Computed values

crystal & case & functional & remark & result \\
\hline
step AlF(ad) + H(ad) → HF(ad) + Al(ad) on the W (110) facet & - & r2SCAN+rVV10//rev-vdW-DF2 & this method puts whole depositions too far uphill & ΔE_r (each adsorbed species calculated separately) 2.60 eV \\
elementary step CHCC(C)CHCHC* + * → CCHCHC(C)CC* + H* on Ir(211) & - & r2SCAN+rVV10//rev-vdW-DF2 & not checked against measurements & ΔE_r (each adsorbed species calculated separately) -0.10 eV \\
elementary step OSiO* → SiO* + O* at the Co/Si-terminated (100) surface of CoSi & - & optB88-vdW//rev-vdW-DF2 & not checked against measurements & ΔE_r (each adsorbed species calculated separately) 0.55 eV \\
ZrO2 (amorphous) & reaction Zr-O + NH3 → Zr-NH2 + H-O of one molecule with one Zr-O bond, mean over 3 typical bonds & PBE0-D3(BJ) on r2SCAN+rVV10 geometries & the same calculation in r2SCAN+rVV10 missed its lab check on reaction energies; a learned potential made the glass; the search is unsure in glasses with a metal; at some sites the attacked bond doesn't fully break; at some sites it includes a lasting rearrangement of the glass & Δ_rE relative to the infinitely separated molecule and glass, negative if exoergic 1.60 eV \\
surface step SiHOC(CH3)(CHC(CH3)(O))* → SiOC(CH3)(CHC(CH3)(O))* + H* on the Co(0001) surface & - & r2SCAN+rVV10//rev-vdW-DF2 & not checked against measurements & ΔE_r (each adsorbed species calculated separately) 0.13 eV \\
AlH2Cl* ⟶ AlH2* + Cl* at the Al-terminated (110) facet of γ-phase TiAl & - & RPBE//rev-vdW-DF2 & this method puts whole depositions too far uphill; a bond is so stretched that an adsorbate may be little more than its pieces & ΔE_r (each adsorbed species calculated separately) 0.44 eV \\
reaction Ta((CH3)3CN)(N(CH3)2)3* → Ta((CH3)3CN)(N(CH3)2)2* + N(CH3)2* on Al-terminated Al3Ta(110) & - & rev-vdW-DF2 & this method puts whole depositions too far uphill & ΔE_r (each adsorbed species calculated separately) -0.67 eV \\
adsorbate-free Si(001)-(2×1) strained biaxially by −3.0% in the surface plane & reaction Sb (adatom) + Si (top layer) → Sb (top layer) + Si (adatom) (an adatom's exchange into the top layer), 2.22 nm² cell & RPBE//r2SCAN+rVV10 & not checked against measurements & E_rxn -0.13 eV \\
CHCHCHCHC* dissociation into CHCHCHC* and CH* on the Al/Rh-terminated RhAl(110) surface & - & RPBE//rev-vdW-DF2 & not checked against measurements & ΔE_r (each adsorbed species calculated separately) 0.81 eV \\
the reaction RhHCl2* → RhCl2* + H* on Rh(111) & - & rev-vdW-DF2 & this method puts whole depositions too far uphill & ΔE_r (each adsorbed species calculated separately) -0.14 eV \\
the reaction CH3CH(CH3)C(CH3)CH3* → CH3C(CH3)C(CH3)CH3* + H* on Ru/Si-terminated CsCl-type RuSi(110) & - & rev-vdW-DF2 & not checked against measurements & ΔE_r (each adsorbed species calculated separately) 0.00 eV \\
non-crystalline SiO2 with 4.1 surface OH groups per square nanometer & reaction O-H* + LaCp3 → O-La(C5H5)2* + CpH (LaCp3 = tris(cyclopentadienyl)lanthanum), 1.45 nm² cell & r2SCAN+rVV10 & not checked against measurements; one patch of a glass that a learned potential made; the slab has a lower form & ΔE_rxn (separated reactants → adsorbed products) -1.57 eV; overall energy change of reaction from isolated reactants to isolated products -0.90 eV; energy required to desorb the gaseous product 0.67 eV \\
the reaction SiHI3* → SiI3* + H* on Si-terminated CoSi2(111) & - & r2SCAN+rVV10//rev-vdW-DF2 & not checked against measurements & ΔE_r (each adsorbed species calculated separately) -1.43 eV \\
non-crystalline HfO2 with 6.7 surface OH groups per square nanometer & reaction [C4H4N]* + HfCl4 → Cl* + [C4H4N]HfCl3 at a full inhibitor layer of pyrrole (bound by pyrrole + OH* → C4H4N* + H2O; 3.3 per nm²), less one molecule per cell,, 1.19 nm² cell & optB88-vdW//r2SCAN+rVV10 & not checked against measurements; in the adsorbed product the ligand only bridges to the surface; one patch of a glass that a learned potential made & ΔE_rxn (separated reactants → adsorbed products) -1.06 eV \\
hydroxylated α-Al2O3(0001) with 15.3 bridging OH/nm² & reaction O-H* + HfCl4 → O-HfCl3* + HCl (first ligand exchange), 1.37 nm² cell & HSE06-D3(BJ)//r2SCAN+rVV10 & not checked against measurements; other bonds change too & reaction energy after desorption of the gaseous product, relative to the separated reactants -2.00 eV; reaction energy ΔE, separated reactants → adsorbed products (before desorption) -2.75 eV; energy of desorption of the gaseous product 0.74 eV \\
reaction Ti(CH3C(CH3)O)* → Ti* + CH3C(CH3)O* on Si-terminated C54-TiSi2(111) & - & rev-vdW-DF2 & this method puts whole depositions too far uphill & ΔE_r (each adsorbed species calculated separately) 0.83 eV \\
Si(001)-(2×1), bare except at the reaction site & reaction SiHCl2* → SiHCl* + Cl* (decomposition of an adsorbed fragment; the group's Cl moves to a surface Si atom that is three or more bonds from its site, and its Si atom bonds to a surface Si atom that is two bonds from its site) at the two atoms of one dimer (Si-SiHCl2 and Si-H), 2.36 nm² cell & HSE06-D3(BJ)//r2SCAN+rVV10 & not checked against measurements & ΔE to the best-site product found -0.86 eV \\
the reaction MeCpH* → (MeCp)* + H* on Si-terminated PtSi(011) (axes b < a < c) & MeCpH: 1-methylcyclopentadiene & r2SCAN+rVV10//rev-vdW-DF2 & not checked against measurements & ΔE_r (each adsorbed species calculated separately) 0.08 eV \\
AlH–N(CH3)3 bond cleavage in adsorbed AlH(N(CH3)3), leaving AlH* and N(CH3)3*, on the Al/Ir-terminated (110) surface of IrAl & - & rev-vdW-DF2 & this method puts whole depositions too far uphill; a bond is so stretched that an adsorbate may be little more than its pieces & ΔE_r (each adsorbed species calculated separately) 0.25 eV \\
*CH3NC(CH3)NCH + *O → *CH3NC(CH3)NC + *OH on Ni(111) & - & optB88-vdW//rev-vdW-DF2 & not checked against measurements & ΔE_r (each adsorbed species calculated separately) -0.19 eV \\
cyclo[C(CCH)CCHCHCHCH]* → cyclo[C(C)CCHCHCHCH]* + CH* on the Ru(10-15) surface & - & rev-vdW-DF2 & not checked against measurements & ΔE_r (each adsorbed species calculated separately) -0.31 eV \\
elementary step *SiClN(C(CH3)(NCH(CH3)2))(CH(CH3)2) → *iPr-amd + *SiCl on δ-Ni2Si(100) (Ni-terminated, axes b < a < c) & iPr-amd: N,N'-diisopropylacetamidinate & r2SCAN+rVV10//rev-vdW-DF2 & not checked against measurements & ΔE_r (each adsorbed species calculated separately) 0.39 eV \\
BPSG with an atomic ratio B:P:Si = 3:2:14 (modeled as Si28B6P4O75) & reaction B-O + HF → B-F + H-O of one molecule with one B-O bond, at one 1.36 Å bond picked for a low transition state, with the attacked B bonded to 3 O, and the leaving O to 1 B and 1 Si at an angle of 139° to the bond & r2SCAN+rVV10 & this method missed its lab check on reaction energies; the glass is a bond-switching model; the attacked bond doesn't fully break & Δ_rE relative to the infinitely separated molecule and glass, negative if exoergic -0.33 eV \\
dissociation of adsorbed CH2CHCH into CHCHCH* and H* on Si-terminated t-MoSi2(112) (tetragonal) & - & optB88-vdW//rev-vdW-DF2 & not checked against measurements & ΔE_r (each adsorbed species calculated separately) 0.29 eV \\